Relaxed structures from a DFT study of Ni(dmap)2 adsorbed on Ni/Si-terminated NiSi(111) precovered with 7.8 Ni per nm²

They can include metastable forms and reference structures, such as a clean host or a free molecule. Learned potentials proposed many of the starting structures, and made any amorphous part.

A slab (C10H24N2Ni69O2Si64), relaxed in rev-vdW-DF2 with the first 68 atoms held:
171
Lattice="12.7812 0 0 -2.3901 12.0786 0 0 0 27.5" pbc="T T F"
Si 12.391 1.375 6
Si 5.402 4.395 6
Si 11.195 7.415 6
Si 4.207 10.434 6
Ni 7.761 0.351 6.214
Ni 0.773 3.371 6.214
Ni 6.566 6.391 6.214
Ni -0.422 9.41 6.214
Si 2.795 2.331 6.349
Si 8.588 5.351 6.349
Si 1.6 8.37 6.349
Si 7.393 11.39 6.349
Si 8.068 2.721 6.425
Si 1.08 5.741 6.425
Si 6.873 8.76 6.425
Si -0.115 11.78 6.425
Ni 10.09 1.681 6.56
Ni 3.102 4.701 6.56
Ni 8.895 7.721 6.56
Ni 1.907 10.74 6.56
Si 5.46 0.657 6.774
Si 11.253 3.677 6.774
Si 4.265 6.697 6.774
Si 10.058 9.716 6.774
Ni 4.741 2.824 7.511
Ni 10.534 5.844 7.511
Ni 3.546 8.863 7.511
Ni 9.339 11.883 7.511
Ni 1.213 1.257 7.78
Ni 7.007 4.277 7.78
Ni 0.018 7.296 7.78
Ni 5.811 10.316 7.78
Si 7.483 0.404 8.517
Si 0.494 3.424 8.517
Si 6.288 6.443 8.517
Si -0.701 9.463 8.517
Ni 8.646 2.4 8.731
Ni 1.658 5.42 8.731
Ni 7.451 8.439 8.731
Ni 0.463 11.459 8.731
Si 10.668 1.36 8.866
Si 3.16 1.75 8.942
Si 3.68 4.379 8.866
Si 8.953 4.77 8.942
Si 9.473 7.399 8.866
Si 1.965 7.789 8.942
Si 2.485 10.419 8.866
Si 7.758 10.809 8.942
Ni 5.182 0.71 9.077
Ni 10.975 3.73 9.077
Ni 3.987 6.749 9.077
Ni 9.78 9.769 9.077
Si 6.345 2.706 9.291
Si -0.643 5.725 9.291
Si 5.15 8.745 9.291
Si -1.838 11.765 9.291
Ni -0.167 1.853 10.028
Ni 5.627 4.873 10.028
Ni -1.362 7.892 10.028
Ni 4.432 10.912 10.028
Ni 9.087 0.286 10.296
Ni 2.099 3.305 10.296
Ni 7.892 6.325 10.296
Ni 0.903 9.345 10.296
Si 8.368 2.453 11.033
Si 1.38 5.472 11.033
Si 7.173 8.492 11.033
Si 0.185 11.512 11.033
Ni 3.722 1.444 11.284
Ni 9.524 4.458 11.256
Ni 2.528 7.483 11.288
Ni 8.314 10.51 11.286
Si 5.759 0.341 11.414
Si 11.047 0.776 11.437
Si 4.07 3.777 11.411
Si 4.571 6.393 11.408
Si 9.879 6.786 11.414
Si 10.352 9.415 11.403
Si 2.879 9.814 11.42
Si 11.557 3.357 11.458
Ni 6.084 2.728 11.588
Ni -0.893 5.734 11.609
Ni 4.896 8.771 11.614
Ni -2.11 11.809 11.618
Si 1.385 1.774 11.836
Si 7.181 4.786 11.829
Si 0.187 7.811 11.831
Si 5.981 10.828 11.817
Ni 7.678 0.951 12.579
Ni 0.711 3.955 12.553
Ni 6.499 6.967 12.554
Ni 8.744 8.235 12.65
Ni -0.516 10.002 12.556
Ni 9.905 2.236 12.683
Ni 2.949 5.235 12.661
Ni 1.74 11.257 12.662
Si 9.06 4.58 13.531
Ni 5.356 1.058 13.598
Si 3.206 1.575 13.588
Ni 4.634 3.443 13.643
Ni 4.179 7.12 13.597
Si 2.013 7.603 13.59
Ni 9.92 10.166 13.58
Si 7.767 10.655 13.586
Ni 11.554 0.484 13.712
Ni 10.439 6.428 13.656
Ni 3.404 9.479 13.662
Ni 11.217 4.004 13.752
Si 6.864 2.648 14.012
Ni 5.515 10.95 14.038
Ni 0.985 1.875 14.089
Ni 6.812 4.85 14.077
Si -0.095 5.68 14.074
Ni -0.219 7.878 14.063
Si 5.667 8.742 14.076
Si -1.365 11.759 14.078
Si 9.328 0.729 14.437
Si 2.442 3.744 14.407
Si 8.208 6.729 14.385
Si 1.174 9.763 14.404
Si 10.294 8.348 14.83
Ni 9.008 2.888 14.91
Si 4.548 5.331 14.874
Ni 7.91 8.88 14.914
Si 3.243 11.353 14.892
Ni 0.867 11.905 14.936
Ni 2.156 5.882 14.966
Si 11.619 2.277 15.124
Ni 6.141 6.926 15.224
Ni -0.906 9.938 15.217
Ni 0.429 3.945 15.296
Ni 7.241 0.866 15.377
H 7.902 10.642 16.589
H 9.702 11.908 16.622
H 8.548 4.57 16.663
O 11.215 1.72 16.771
H 6.8 3.374 16.813
Ni 9.279 1.512 16.871
H 1.142 1.483 16.983
H 10.274 4.628 17.115
O 7.416 1.411 17.197
H 4.819 1.956 17.244
H 6.22 10.49 17.155
C 11.974 0.623 17.386
C 9.25 4.571 17.511
C 7.257 10.634 17.484
C 6.822 2.642 17.645
C 0.557 1.114 17.837
C 5.394 2.367 18.087
H 9.046 5.475 18.123
H 7.56 9.785 18.13
N 7.371 11.91 18.212
H 1.12 0.285 18.295
N 9.092 3.346 18.314
H 4.905 3.297 18.414
C 11.161 0.115 18.569
H 0.454 1.927 18.573
C 7.695 3.19 18.768
H 5.374 1.639 18.913
H 9.268 11.29 18.98
H 11.051 3.454 19.062
H 7.291 4.156 19.137
H 5.47 11.737 19.08
H 11.163 0.885 19.354
C 10.02 3.427 19.444
C 6.516 11.83 19.403
H 7.682 2.474 19.605
H 9.008 0.663 20.004
H 9.845 4.343 20.044
H 6.786 10.959 20.031
H 9.902 2.558 20.103

A slab (C10H24N2Ni69O2Si64), relaxed in rev-vdW-DF2 with the first 68 atoms held:
171
Lattice="12.7812 0 0 -2.3901 12.0786 0 0 0 27.5" pbc="T T F"
Si 12.391 1.375 6
Si 5.402 4.395 6
Si 11.195 7.415 6
Si 4.207 10.434 6
Ni 7.761 0.351 6.214
Ni 0.773 3.371 6.214
Ni 6.566 6.391 6.214
Ni -0.422 9.41 6.214
Si 2.795 2.331 6.349
Si 8.588 5.351 6.349
Si 1.6 8.37 6.349
Si 7.393 11.39 6.349
Si 8.068 2.721 6.425
Si 1.08 5.741 6.425
Si 6.873 8.76 6.425
Si -0.115 11.78 6.425
Ni 10.09 1.681 6.56
Ni 3.102 4.701 6.56
Ni 8.895 7.721 6.56
Ni 1.907 10.74 6.56
Si 5.46 0.657 6.774
Si 11.253 3.677 6.774
Si 4.265 6.697 6.774
Si 10.058 9.716 6.774
Ni 4.741 2.824 7.511
Ni 10.534 5.844 7.511
Ni 3.546 8.863 7.511
Ni 9.339 11.883 7.511
Ni 1.213 1.257 7.78
Ni 7.007 4.277 7.78
Ni 0.018 7.296 7.78
Ni 5.811 10.316 7.78
Si 7.483 0.404 8.517
Si 0.494 3.424 8.517
Si 6.288 6.443 8.517
Si -0.701 9.463 8.517
Ni 8.646 2.4 8.731
Ni 1.658 5.42 8.731
Ni 7.451 8.439 8.731
Ni 0.463 11.459 8.731
Si 10.668 1.36 8.866
Si 3.16 1.75 8.942
Si 3.68 4.379 8.866
Si 8.953 4.77 8.942
Si 9.473 7.399 8.866
Si 1.965 7.789 8.942
Si 2.485 10.419 8.866
Si 7.758 10.809 8.942
Ni 5.182 0.71 9.077
Ni 10.975 3.73 9.077
Ni 3.987 6.749 9.077
Ni 9.78 9.769 9.077
Si 6.345 2.706 9.291
Si -0.643 5.725 9.291
Si 5.15 8.745 9.291
Si -1.838 11.765 9.291
Ni -0.167 1.853 10.028
Ni 5.627 4.873 10.028
Ni -1.362 7.892 10.028
Ni 4.432 10.912 10.028
Ni 9.087 0.286 10.296
Ni 2.099 3.305 10.296
Ni 7.892 6.325 10.296
Ni 0.903 9.345 10.296
Si 8.368 2.453 11.033
Si 1.38 5.472 11.033
Si 7.173 8.492 11.033
Si 0.185 11.512 11.033
Ni 3.715 1.451 11.277
Ni 9.523 4.459 11.266
Ni 2.537 7.482 11.287
Ni 8.321 10.501 11.28
Si 5.755 0.359 11.402
Si 11.067 0.751 11.413
Si 11.567 3.363 11.406
Si 9.866 6.794 11.396
Si 10.367 9.415 11.403
Si 2.887 9.813 11.412
Si 4.053 3.801 11.456
Si 4.568 6.376 11.45
Ni 6.07 2.751 11.617
Ni -0.902 5.748 11.584
Ni 4.901 8.76 11.608
Ni -2.089 11.79 11.614
Si 1.378 1.776 11.814
Si 7.179 4.791 11.826
Si 0.196 7.805 11.834
Si 5.977 10.834 11.824
Ni 7.666 0.951 12.557
Ni 0.694 3.985 12.613
Ni 6.503 6.981 12.576
Ni 8.743 8.252 12.64
Ni -0.494 9.987 12.551
Ni 9.924 2.19 12.653
Ni 2.921 5.258 12.73
Ni 1.751 11.26 12.655
Ni 5.328 1.1 13.577
Si 3.172 1.587 13.569
Ni 11.137 4.084 13.569
Si 9.003 4.592 13.557
Ni 10.417 6.473 13.624
Si 2.05 7.594 13.582
Ni 9.967 10.118 13.602
Si 7.799 10.627 13.577
Ni 11.591 0.396 13.652
Ni 4.567 3.485 13.736
Ni 4.213 7.082 13.694
Ni 3.429 9.462 13.651
Ni 0.931 1.862 14.031
Si 6.804 2.691 14.107
Ni 6.815 4.879 14.08
Si -0.208 5.675 14.062
Ni -0.196 7.883 14.075
Si 5.68 8.738 14.072
Ni 5.561 10.923 14.051
Si -1.326 11.739 14.075
Si 9.352 0.709 14.401
Si 8.263 6.765 14.392
Si 1.201 9.757 14.389
Si 2.341 3.73 14.463
Si 11.398 2.283 14.807
Si 3.292 11.367 14.839
Ni 9.029 2.854 14.921
Ni 1.843 5.873 14.916
Si 10.335 8.34 14.901
Ni 7.968 8.908 14.937
Ni 0.896 11.907 14.921
Si 4.681 5.34 14.993
Ni 7.272 0.872 15.238
Ni 6.244 6.985 15.255
Ni -0.859 9.945 15.252
Ni 0.197 3.832 15.381
H 3.568 1.589 16.36
O 4.179 5.012 16.674
H 1.104 7.358 16.702
Ni 2.322 4.398 16.828
H 3.353 7.479 16.939
H 1.413 1.488 17.005
H 5.949 7.39 16.995
H 4.821 2.39 17.328
O 0.508 3.974 17.258
H 11.682 1.613 17.402
C 3.887 1.813 17.392
H 6.661 5.733 17.405
C 5.91 6.486 17.681
C 4.517 5.895 17.786
C 1.005 7.129 17.774
H 4.081 0.858 17.92
H 0.079 6.554 17.912
C 3.434 6.959 17.909
C 1.535 1.921 18.013
N 2.849 2.601 18.071
C 0.42 2.93 18.239
H 11.042 3.044 18.248
N 2.147 6.322 18.222
C 11.829 2.278 18.267
H 0.937 8.086 18.332
H 4.489 5.238 18.671
H 6.204 6.917 18.652
H 3.714 7.712 18.676
H 1.486 1.093 18.751
H 11.714 1.677 19.183
H 0.577 3.426 19.22
C 3.263 2.786 19.469
H 4.22 3.325 19.503
C 2.017 6.085 19.662
H 1.104 5.505 19.855
H 3.406 1.805 19.965
H 2.51 3.352 20.028
H 2.881 5.53 20.047
H 1.946 7.044 20.217

A slab (C10H24N2Ni69O2Si64), relaxed in rev-vdW-DF2 with the first 68 atoms held:
171
Lattice="12.7812 0 0 -2.3901 12.0786 0 0 0 27.5" pbc="T T F"
Si 12.391 1.375 6
Si 5.402 4.395 6
Si 11.195 7.415 6
Si 4.207 10.434 6
Ni 7.761 0.351 6.214
Ni 0.773 3.371 6.214
Ni 6.566 6.391 6.214
Ni -0.422 9.41 6.214
Si 2.795 2.331 6.349
Si 8.588 5.351 6.349
Si 1.6 8.37 6.349
Si 7.393 11.39 6.349
Si 8.068 2.721 6.425
Si 1.08 5.741 6.425
Si 6.873 8.76 6.425
Si -0.115 11.78 6.425
Ni 10.09 1.681 6.56
Ni 3.102 4.701 6.56
Ni 8.895 7.721 6.56
Ni 1.907 10.74 6.56
Si 5.46 0.657 6.774
Si 11.253 3.677 6.774
Si 4.265 6.697 6.774
Si 10.058 9.716 6.774
Ni 4.741 2.824 7.511
Ni 10.534 5.844 7.511
Ni 3.546 8.863 7.511
Ni 9.339 11.883 7.511
Ni 1.213 1.257 7.78
Ni 7.007 4.277 7.78
Ni 0.018 7.296 7.78
Ni 5.811 10.316 7.78
Si 7.483 0.404 8.517
Si 0.494 3.424 8.517
Si 6.288 6.443 8.517
Si -0.701 9.463 8.517
Ni 8.646 2.4 8.731
Ni 1.658 5.42 8.731
Ni 7.451 8.439 8.731
Ni 0.463 11.459 8.731
Si 10.668 1.36 8.866
Si 3.16 1.75 8.942
Si 3.68 4.379 8.866
Si 8.953 4.77 8.942
Si 9.473 7.399 8.866
Si 1.965 7.789 8.942
Si 2.485 10.419 8.866
Si 7.758 10.809 8.942
Ni 5.182 0.71 9.077
Ni 10.975 3.73 9.077
Ni 3.987 6.749 9.077
Ni 9.78 9.769 9.077
Si 6.345 2.706 9.291
Si -0.643 5.725 9.291
Si 5.15 8.745 9.291
Si -1.838 11.765 9.291
Ni -0.167 1.853 10.028
Ni 5.627 4.873 10.028
Ni -1.362 7.892 10.028
Ni 4.432 10.912 10.028
Ni 9.087 0.286 10.296
Ni 2.099 3.305 10.296
Ni 7.892 6.325 10.296
Ni 0.903 9.345 10.296
Si 8.368 2.453 11.033
Si 1.38 5.472 11.033
Si 7.173 8.492 11.033
Si 0.185 11.512 11.033
Ni 3.731 1.439 11.268
Ni 9.515 4.463 11.286
Ni 2.52 7.49 11.282
Ni 8.323 10.502 11.279
Si 11.057 0.758 11.405
Si 11.56 3.374 11.407
Si 4.084 3.768 11.411
Si 4.559 6.395 11.403
Si 9.869 6.793 11.419
Si 10.365 9.401 11.412
Si 2.863 9.835 11.439
Si 5.761 0.336 11.456
Ni 6.095 2.715 11.609
Ni -0.896 5.752 11.615
Ni 4.879 8.787 11.615
Ni -2.099 11.787 11.586
Si 1.387 1.768 11.831
Si 7.174 4.792 11.83
Si 0.183 7.814 11.818
Si 5.984 10.83 11.832
Ni 7.698 0.934 12.552
Ni 0.704 3.949 12.554
Ni 2.949 5.214 12.65
Ni 6.471 6.983 12.557
Ni -0.504 10.019 12.6
Ni 9.936 2.216 12.656
Ni 8.728 8.234 12.659
Ni 1.724 11.29 12.699
Si 3.254 1.558 13.548
Ni 11.617 0.431 13.634
Ni 11.164 4.098 13.597
Si 8.999 4.587 13.588
Ni 4.129 7.139 13.581
Si 1.975 7.629 13.576
Ni 9.947 10.12 13.585
Si 7.805 10.636 13.579
Ni 5.412 1.003 13.735
Ni 4.637 3.412 13.652
Ni 10.393 6.457 13.662
Ni 3.376 9.529 13.708
Ni -0.273 7.923 14.041
Si -1.353 11.716 14.028
Ni 1.011 1.839 14.078
Si 6.884 2.673 14.067
Ni 6.766 4.867 14.061
Si -0.13 5.718 14.075
Si 5.62 8.734 14.084
Ni 5.595 10.927 14.084
Si 9.437 0.728 14.403
Si 2.411 3.709 14.394
Si 8.159 6.748 14.404
Si 1.155 9.773 14.453
Si 4.497 5.325 14.836
Si 11.532 2.313 14.879
Ni 2.107 5.858 14.908
Si 10.222 8.336 14.872
Ni 7.847 8.89 14.932
Ni 0.763 11.929 14.912
Ni 9.145 2.866 14.962
Si 3.45 11.346 15.071
Ni 0.343 3.909 15.232
Ni 6.079 6.918 15.226
Ni 7.421 0.933 15.268
Ni -0.959 9.93 15.37
H 3.644 1.576 16.529
H 2.456 7.728 16.567
H 4.144 9.072 16.718
O 3.038 10.845 16.731
H 9.762 11.613 16.727
H 1.547 0.797 16.895
Ni 1.122 10.482 16.859
H 0.81 7.341 17.137
H 5.755 10.935 17.051
O -0.719 10.177 17.241
C 3.898 9.882 17.43
C 1.821 7.62 17.46
C 3.859 1.492 17.606
H 4.943 1.355 17.724
C 9.923 11.233 17.748
H 9.467 10.234 17.816
C 1.696 0.435 17.927
C 5.174 10.555 17.904
H 3.552 2.436 18.101
H 2.238 6.813 18.096
C -1.372 11.156 18.065
N 3.149 0.335 18.169
N 1.758 8.889 18.208
H 5.802 9.826 18.441
H 9.411 11.904 18.456
H 1.228 1.174 18.613
C 3.1 9.34 18.607
H 4.943 11.396 18.577
H -0.128 8.481 19.028
H 3.675 8.516 19.079
H -1.255 10.795 19.109
C 0.894 8.677 19.378
H 2.978 10.14 19.354
C 3.441 0.273 19.603
H 4.517 0.106 19.755
H 1.247 7.817 19.98
H 0.893 9.571 20.012
H 3.165 1.224 20.105
H 0.49 11.54 20.082

A slab (C10H24N2Ni69O2Si64), relaxed in rev-vdW-DF2 with the first 68 atoms held:
171
Lattice="12.7812 0 0 -2.3901 12.0786 0 0 0 27.5" pbc="T T F"
Si 12.391 1.375 6
Si 5.402 4.395 6
Si 11.195 7.415 6
Si 4.207 10.434 6
Ni 7.761 0.351 6.214
Ni 0.773 3.371 6.214
Ni 6.566 6.391 6.214
Ni -0.422 9.41 6.214
Si 2.795 2.331 6.349
Si 8.588 5.351 6.349
Si 1.6 8.37 6.349
Si 7.393 11.39 6.349
Si 8.068 2.721 6.425
Si 1.08 5.741 6.425
Si 6.873 8.76 6.425
Si -0.115 11.78 6.425
Ni 10.09 1.681 6.56
Ni 3.102 4.701 6.56
Ni 8.895 7.721 6.56
Ni 1.907 10.74 6.56
Si 5.46 0.657 6.774
Si 11.253 3.677 6.774
Si 4.265 6.697 6.774
Si 10.058 9.716 6.774
Ni 4.741 2.824 7.511
Ni 10.534 5.844 7.511
Ni 3.546 8.863 7.511
Ni 9.339 11.883 7.511
Ni 1.213 1.257 7.78
Ni 7.007 4.277 7.78
Ni 0.018 7.296 7.78
Ni 5.811 10.316 7.78
Si 7.483 0.404 8.517
Si 0.494 3.424 8.517
Si 6.288 6.443 8.517
Si -0.701 9.463 8.517
Ni 8.646 2.4 8.731
Ni 1.658 5.42 8.731
Ni 7.451 8.439 8.731
Ni 0.463 11.459 8.731
Si 10.668 1.36 8.866
Si 3.16 1.75 8.942
Si 3.68 4.379 8.866
Si 8.953 4.77 8.942
Si 9.473 7.399 8.866
Si 1.965 7.789 8.942
Si 2.485 10.419 8.866
Si 7.758 10.809 8.942
Ni 5.182 0.71 9.077
Ni 10.975 3.73 9.077
Ni 3.987 6.749 9.077
Ni 9.78 9.769 9.077
Si 6.345 2.706 9.291
Si -0.643 5.725 9.291
Si 5.15 8.745 9.291
Si -1.838 11.765 9.291
Ni -0.167 1.853 10.028
Ni 5.627 4.873 10.028
Ni -1.362 7.892 10.028
Ni 4.432 10.912 10.028
Ni 9.087 0.286 10.296
Ni 2.099 3.305 10.296
Ni 7.892 6.325 10.296
Ni 0.903 9.345 10.296
Si 8.368 2.453 11.033
Si 1.38 5.472 11.033
Si 7.173 8.492 11.033
Si 0.185 11.512 11.033
Ni 3.715 1.451 11.277
Ni 9.524 4.459 11.267
Ni 2.535 7.481 11.281
Ni 8.319 10.502 11.285
Si 5.756 0.358 11.403
Si 11.065 0.753 11.415
Si 11.57 3.365 11.408
Si 4.054 3.8 11.449
Si 4.563 6.375 11.447
Si 9.863 6.796 11.401
Si 10.364 9.413 11.406
Si 2.885 9.813 11.411
Ni 6.072 2.75 11.614
Ni -0.903 5.749 11.586
Ni 4.898 8.759 11.607
Ni -2.09 11.791 11.615
Si 1.377 1.778 11.816
Si 7.182 4.788 11.83
Si 0.191 7.806 11.835
Si 5.978 10.835 11.826
Ni 6.505 6.966 12.544
Ni 7.667 0.951 12.558
Ni 0.696 3.987 12.617
Ni -0.495 9.988 12.552
Ni 9.927 2.196 12.655
Ni 2.922 5.254 12.726
Ni 8.74 8.252 12.652
Ni 1.75 11.26 12.655
Ni 5.329 1.096 13.578
Si 3.172 1.586 13.569
Ni 11.145 4.089 13.573
Si 9.012 4.6 13.558
Ni 10.422 6.478 13.631
Si 2.049 7.595 13.568
Ni 3.428 9.463 13.649
Ni 9.968 10.124 13.601
Si 7.799 10.626 13.585
Ni 11.59 0.4 13.654
Ni 4.571 3.477 13.72
Ni 4.211 7.077 13.694
Ni 0.934 1.868 14.035
Si 5.679 8.741 14.048
Si 6.805 2.689 14.103
Ni 6.829 4.878 14.09
Si -0.2 5.68 14.075
Ni -0.191 7.886 14.083
Ni 5.564 10.926 14.053
Si -1.325 11.744 14.075
Si 9.354 0.715 14.405
Si 8.27 6.763 14.417
Si 1.203 9.759 14.389
Si 2.352 3.734 14.472
Si 11.407 2.29 14.811
Si 3.295 11.366 14.842
Ni 9.029 2.861 14.92
Ni 1.859 5.882 14.914
Si 10.337 8.348 14.899
Ni 0.901 11.908 14.923
Si 4.694 5.322 14.982
Ni 7.961 8.908 14.955
Ni 7.273 0.875 15.24
Ni 6.242 6.998 15.204
Ni -0.858 9.949 15.252
Ni 0.213 3.84 15.389
H 3.525 1.566 16.369
O 4.216 4.988 16.666
H 2.892 7.545 16.663
Ni 2.344 4.449 16.847
H 1.366 1.53 16.992
H 4.973 6.869 17.141
H 1.164 7.51 17.106
O 0.525 4.028 17.261
H 11.625 1.718 17.419
C 3.846 1.759 17.407
H 4.799 2.308 17.355
H 6.81 5.226 17.39
C 2.188 7.478 17.505
C 4.772 5.904 17.665
H 4.01 0.789 17.917
C 1.494 1.94 18.009
N 2.83 2.567 18.094
C 0.415 2.985 18.243
C 6.081 5.35 18.203
H 2.341 8.36 18.163
C 11.802 2.381 18.28
H 11.042 3.175 18.262
N 2.382 6.225 18.256
H 1.405 1.1 18.73
H 5.922 4.372 18.681
C 3.749 6.128 18.776
H 6.506 6.044 18.944
H 0.389 6.084 18.892
H 11.672 1.789 19.2
H 0.593 3.472 19.223
C 1.391 6.169 19.335
H 4.038 7.045 19.335
C 3.237 2.706 19.498
H 3.781 5.287 19.482
H 4.231 3.168 19.552
H 3.294 1.712 19.989
H 1.574 5.294 19.97
H 1.436 7.078 19.968
H 2.523 3.324 20.057
